1. SnGe3Si12 [Cm], +1.6% biaxial strain in the (100) plane: DFT (PBEsol) energy relative to the unstrained cell 5.540 meV/atom, mean in-plane stress, positive in tension 2.582 GPa
2. SiGe₃ [P-4m2, #115], +3.6% biaxial strain in the (001) plane: DFT (PBEsol) energy relative to the unstrained cell 22.83 meV/atom, mean in-plane stress, positive in tension 4.278 GPa
3. W₂CuAl₅ intermetallic [P4/mmm, #123], +1.6% biaxial strain in the (110) plane: DFT (PBE) (remark: doubtful: the result may have an error that comes from the set-up or the analysis) energy relative to the unstrained cell 8.118 meV/atom
4. Sn₄Ge₄Te₉S₃ [P1, #1], -4.5% uniaxial strain along [100], other dimensions held: DFT-LDA (remark: doubtful: it includes the strain energy of another functional's geometry) energy relative to the unstrained cell -12.61 meV/atom
5. As, sheet, +2% biaxial strain in its plane: DFT-LDA (remark: doubtful) energy relative to the unstrained cell 8.279 meV/atom
6. CdZnS₂ (cadmium zinc sulfide) [P3m1, #156], -1.2% biaxial strain in the (0001) plane: DFT (PBEsol) energy relative to the unstrained cell 2.052 meV/atom, mean in-plane stress, positive in tension -1.351 GPa
7. HfZrCl₈ (hafnium zirconium chloride) [P2, #3], +0.75% shear strain between [100] and [010]: PBE+D3(BJ) energy relative to the unstrained cell 0.044 meV/atom, shear stress 0.080 GPa
8. wurtzite BAs [P6₃mc, #186], +2.4% biaxial strain in the (0001) plane, other dimensions held: MACE-MPA-0 (machine-learned potential) energy relative to the unstrained cell 18.91 meV/atom, mean in-plane stress, positive in tension 8.631 GPa